Computed values

r2SCAN+rVV10 predicts that a neutral As vacancy (next to 4 Ga) in InGa4BAs6 (space group P-4m2) (24-atom cell) has a theoretical highest occupied to lowest unoccupied eigenvalue gap of 0.000 eV.
MS0 gives Mo-site Fe (Fe_Mo) in wolframite-type MgMoO4 (on 1 of 4 sublattice sites) a theoretical highest occupied to lowest unoccupied eigenvalue gap of 0.181 eV.
HSE06 gives Br substituting for Se (2-fold site) in a sheet of SbGaSe2Te (1 in 8) a theoretical highest occupied to lowest unoccupied eigenvalue gap of 0.000 eV.
HISS predicts that a neutral native Ir interstitial (Ir_i) in Mg2IrInO6 (space group R3, #146) (40 atoms/cell) (remark: not the ground state) has a theoretical highest occupied to lowest unoccupied eigenvalue gap of 1.323 eV, a total spin moment per cell of 3 Bohr magnetons and a largest local magnetic moment (spin contribution) of 0.629 Bohr magnetons.
rVV10 predicts that S-site Ni (Ni_S) (site 2 of 3) in TiS3 (space group P2_1/m, #11) (16.7% Ni-doped) has a theoretical highest occupied to lowest unoccupied eigenvalue gap of 0.000 eV.
r2SCAN predicts that Cd-site Cu (Cu_Cd) in CdHg3STe3 (space group R3m, #160) (on 1 of 4 sublattice sites) has a theoretical highest occupied to lowest unoccupied eigenvalue gap of 0.000 eV.
HSE06 gives vanadium-site Fe (Fe_V) in VOF2 (space group Cc, #9) (on 1 of 8 sublattice sites) a theoretical highest occupied to lowest unoccupied eigenvalue gap of 2.080 eV, a total spin moment per cell of 11 Bohr magnetons and a largest local magnetic moment (spin contribution) of 4.114 Bohr magnetons.
HSE06 predicts that O-site Si (Si_O) (4-fold site) in M'-GdTaO4 (on 1 of 16 sublattice sites) has a theoretical highest occupied to lowest unoccupied eigenvalue gap of 1.696 eV, a total spin moment per cell of 28 Bohr magnetons and a largest local magnetic moment (spin contribution) of 6.943 Bohr magnetons.
DD-r2SCANH gives a neutral missing Cl atom (V_Cl) (site 1 of 2) in Na2LiTlCl6 (space group R3, #146) (40 atoms/cell) a theoretical highest occupied to lowest unoccupied eigenvalue gap of 2.744 eV, a total spin moment per cell of 1 Bohr magnetons and a largest local magnetic moment (spin contribution) of 0.361 Bohr magnetons.
r2SCAN gives Ag substituting for Ru in B20 RuGe (space group P213) (1 in 16) a theoretical highest occupied to lowest unoccupied eigenvalue gap of 0.000 eV.
HSE06 gives a neutral interstitial H atom (H_i) in Ti3Ni4Ge2Si2 (space group C2/m, #12) (33 atoms/cell) a theoretical highest occupied to lowest unoccupied eigenvalue gap of 0.000 eV.
PBEsol predicts that As-site Te (Te_As) (site 1 of 5) in In7AlAs5Sb3 (space group Pm, #6) (on 1 of 10 sublattice sites) has a theoretical highest occupied to lowest unoccupied eigenvalue gap of 0.000 eV.